DFT results

- a parallel bilayer of boron phosphide on MoS2 midway between AbA Bc and AbA Ca stacking, sites lettered from the bottom, anions in capitals, strained to a common lattice: rev-vdW-DF2 in Quantum ESPRESSO on VASP's geometries (remark: not checked against measurements; sensitive to the choice of valence shells) energy relative to AbA Bc stacking 26.69 meV per unit cell
- Mo (110), bare, NH3 adsorbed, 1.12 nm² supercell, gas pressure 10 Pa: transition-state theory on rev-vdW-DF2//r2SCAN+rVV10 (remark: this method missed its lab check on desorption) log10 of the fractional coverage of physisorbed or chemisorbed intact molecules in equilibrium with the gas at 250 °C, not counting reactions -0.9
- B$_{4}$C in No. 8, Mo$_{\mathrm{i}}$: DFT-r2SCAN net atomic charge of Mo from Bader analysis, defect charge state +2 1.09 e, net atomic charge of Mo from Bader analysis, defect charge state +1 1.02 e, net atomic charge of Mo from Bader analysis, defect charge state 0 0.86 e, net atomic charge of Mo from Bader analysis, defect charge state -1 0.87 e, net atomic charge of Mo from Bader analysis, defect charge state -2 0.82 e
- hexagonal wurtzite AlN(0001) slab between the V-terminated (111) surfaces of two VN electrodes shorted together, 8 cation layers thick, rock-salt VN strained to match the film, abrupt interfaces, single domain: r2SCAN+rVV10 (remark: not checked against measurements) mean cation–anion relative polar displacement along the plane normal in the bulk 0.59 Å
- HfZrO$_{4}$ in No. 7, Al$_{\mathrm{Zr}}$-v$_{\mathrm{O}}$ pair, ordered alloy, ground-state structure in each charge state: DFT-HSE06 (remark: the supercell may bias an open shell's anisotropy; not checked against measurements) ΔE$_{f}$ (q = 0) at a hydrostatic volume change ΔV/V$_{0}$ = -1.5% -155 meV, ΔE$_{f}$ (q = 0) at a hydrostatic volume change ΔV/V$_{0}$ = +1.5% 131 meV, formation energy at -2% (001) biaxial strain relative to the unstrained crystal, q = 0 -244 meV, formation energy at +2% (001) biaxial strain relative to the unstrained crystal, q = 0 59 meV, change in defect formation energy at -1% strain under uniaxial stress along [100], charge state 0 -18 meV, change in defect formation energy at +1% strain under uniaxial stress along [100], charge state 0 -2 meV
- Ni5Al3 in Cmmm, antisite disorder, long-range order parameter 0.00, where 1 is ordered and 0 random, atoms at rest, averaged over directions: LDA + Kubo-Greenwood on PBEsol geometries (remark: not checked against measurements; a cell changed shape, which a film might not allow) ρ$_{0}$ 60.8 μΩ·cm
- gaseous NiCl2(NHMe2), name: dichloro(dimethylamine)nickel: B2GP-PLYP-D3(BJ)//ωB97X-D3(BJ) (remark: the singlet is spin-contaminated, so the true gap may differ much) singlet energy relative to the triplet (without ZPE) 0.53 eV
- surface reaction SiClN(C(CH$_{3}$)(NCH$_{3}$))(CH$_{3}$)(ads) → Me-amd(ads) + SiCl(ads) on NiSi(111) (Ni/Si termination), Me-amd: N,N'-dimethylacetamidinate: harmonic transition-state theory on optB88-vdW//rev-vdW-DF2 (remark: the same calculation in rev-vdW-DF2 missed its lab check on barriers; no saddle, as the path falls straight to the products) log10 of the forward rate coefficient in s⁻¹ at 200 °C 12.6, log10 of the forward rate coefficient in s⁻¹ at 300 °C 12.9, log10 of the forward rate coefficient in s⁻¹ at 400 °C 13.1, log10 of the site-normalized backward rate constant in s⁻¹ at unit coverages, 300 °C 5.9
- gaseous La(iPr-fmd)2, name: bis(N,N'-diisopropylformamidinato)lanthanum: ωB97X-D3(BJ) shortest centre–ligand La–N bond distance 2.485 Å, maximum La–N distance (central atom to ligand) 2.508 Å, minimum N-La-N angle 55 degrees, ∠(N–La–N)_max 140 degrees
- amorphous ternary oxide containing indium and gallium in a mole ratio of 1 to 1, O atom (bonded to 3 In; 2.72 Å from the defect) at interstitial H (charge +1; as a hydroxyl; nearest metals Ga at 2.4 Å, In at 2.7 Å, Ga at 3.0 Å, Ga at 3.0 Å and In at 3.1 Å): DFT-r2SCAN (remark: not checked against measurements; a learned potential made the glass; without the cell's charged background, about 0.2 eV higher per unit of positive charge; with the core hole its sign may differ) initial-state chemical shift of the O 1s binding energy from its mean in the defect-free film -0.51 eV, initial-state ΔBE(O 1s) vs. the same atom without the defect -0.14 eV
- GaSb in No. 216, interstitial Cu at the intrinsic stacking fault on (111), charge state +1: DFT-r2SCAN (remark: not checked against measurements) minimum segregation energy over sites in the planar fault, for the side of the polar fault on which the defect has the lower energy, negative if bound to the fault -0.094 eV
- W (110), bare, reaction HfI4 → HfI3* + I* at a full inhibitor layer of pyridine (bound by pyridine → C5H4N* + ½ H2; 4.7 per nm²), 1.48 nm² supercell, gas pressure 10 Pa: transition-state theory on rev-vdW-DF2//r2SCAN+rVV10 (remark: not checked against measurements; from a constrained structure, not a true saddle; the inhibitors move aside, over an unknown barrier; with estimated vibrations) E$_{a}$(from adsorbed state, 250 °C) in the Arrhenius rate law 0.74 eV, log10[k(250 °C)/s⁻¹] for the adsorbed precursor state reacting 5.0, decadic logarithm of the reverse reaction rate constant, k in s⁻¹, at 250 °C 12.3, log10(forward TOF / s⁻¹) at 250 °C, without the back reaction -5.8
- O/TiN(100) with 16.8 O atoms nm⁻² adsorbed on the originally clean surface, surface unit cell of 0.71 nm²: r2SCAN+rVV10 (remark: a rebuilt layer, which a real surface needn't reach; from a provisional projection; the slab may be too thin) ⟨ICOHP⟩ of intact Ti–N back bonds, before modification, surface Ti sites taking up 1 added O -3.11 eV, mean ICOHP of the intact Ti–N back bonds after modification, for surface Ti bonded to 1 added O -3.23 eV
- gaseous RuF3Cl, name: chlorotrifluororuthenium: r2SCAN-D4//ωB97X-D3(BJ) (remark: a ground state's spin is unsure) ΔE$_{elec}$(singlet − quintet) 0.63 eV, electronic energy of the triplet state with respect to the quintet state 0.45 eV
- gas-phase dissociative ionization e⁻ + NiPr2 → NiPr⁺ (rearranged) + iPr + 2 e⁻, parent molecule: diisopropylaminyl radical: CCSD(T)//ωB97X-D3(BJ) (remark: not checked against measurements) 0 K thermochemical threshold energy 9.61 eV
- V_O + NH complex near the a-HfO$_{2}$/a-In$_{2}$O$_{3}$ interface, in the amorphous HfO$_{2}$, 0.0 Å away from interface 1: HISS (remark: one site in one model; a metastable level in HSE06; the glass itself may hold the carrier; the passivant doesn't stay bonded at the defect; its depth differs with its charge; the same calculation in HSE06 missed its lab check) +2/+1 CTL referenced to the VBM of amorphous In$_{2}$O$_{3}$ 2.47 eV
- 2H-WSe2 in P63/mmc, N on Se's site next to P on Se's site, 2H polytype, at the measured lattice, charge 0, atom: P with 3 W at 2.40 to 2.43 Å, part of the defect: r2SCAN ΔSCF (remark: such values missed their lab check, which had only other elements) P 2p XPS chemical shift vs. P on the Se site (q = -1) 0.41 eV, initial-state P 2p binding-energy shift with respect to the P_Se defect with charge -1 0.61 eV, final-state relaxation contribution to the P 2p BE shift (reference: P on the Se sublattice at charge -1) -0.20 eV
- pristine (001) facet of C54-type TiSi$_{2}$, surface Ti atom (bonded to 6 Si, and to N of the adsorbate; 0.1 Å below the adsorbate-free surface's top heavy atom) beside reacted NO (split into N (on Si and Ti) and O (on Si and Ti)), adsorbate coverage of 0.64 per nm²: PBEsol ΔSCF on r2SCAN+rVV10 geometries (remark: its lab check passed, but had no case like this; the thin slab distorts; the surface is metastable, as it has a lower form; its calibration, in a metal, may not carry over; other products may be lower) Ti 2p3/2 binding energy (referenced to the Fermi level, calibrated to one measured line) 453.88 eV
- IrSi in No. 62, H$_{\mathrm{i}}$ diffusion, tunneling neglected, along the fastest direction [010]: r2SCAN+rVV10 + harmonic transition-state theory on rescaled r2SCAN geometries and vibrations (remark: not checked against measurements) log10 of the diffusion coefficient in m²/s at 100 °C -12.4, log10 of the diffusion coefficient in m²/s at 400 °C -9.7, log10 of the diffusion coefficient in m²/s at 800 °C -8.6, activation energy for diffusion from the Arrhenius slope at 400 °C 0.43 eV, log10 of the diffusion pre-exponential factor D$_{0}$ (m²/s) at 400 °C -6.5
- PH$_{3}$ adsorbed on OH-terminated amorphous Al$_{2}$O$_{3}$ (7.2 OH nm⁻²), coverage 0.90 × 10¹⁴ cm⁻², molecular state: r2SCAN+rVV10 (remark: not checked against measurements; one small patch, and a learned potential made the glass; the surface is metastable, as it has a lower form) adsorbate binding energy E$_{b}$ (more negative = stronger binding) -0.50 eV
- reaction CH$_{3}$C(C)C(C)CH$_{3}$* + O* → CH$_{3}$C(C)C(C)CH$_{2}$* + OH* on the Ru(0001) surface: rev-vdW-DF2 (remark: this method missed its lab check) barrier height from the separately adsorbed reactants 1.51 eV
- α-quartz SiO$_{2}$ in No. 154, B$_{\mathrm{Si}}$-Cu$_{\mathrm{i}}$ pair, charge +1, spin 1/2, about C1 symmetry, nucleus: Cu with 3 O at 1.84 to 2.00 Å and 1 B at 2.53 Å, part of the defect and with the most spin: DD-PBE0 on HSE06 geometries net spin within the atom's Voronoi cell 0.841 electrons
- monoclinic ZrO$_{2}$ (P21/c) with Al on 6.25% of its metal sites, 1.56% of its O sites vacant as charge compensation and an extra 1.56% vacant without it, unstressed, disorder represented by a single Zr$_{30}$Al$_{2}$O$_{62}$ quasirandom cell: HSE06 on r2SCAN+rVV10 geometries (remark: not checked against measurements) ΔE relative to the polar Pca2_1 phase -41.7 meV per formula unit
- gas-phase DEA reaction WCl$_{3}$(NH$_{2}$) + e⁻ → WCl$_{2}$(NH$_{2}$)⁻ + Cl: PBE0-D3(BJ)//ωB97X-D3(BJ) (remark: not checked against measurements; a ground state's spin is unsure) 0 K thermochemical threshold energy 2.88 eV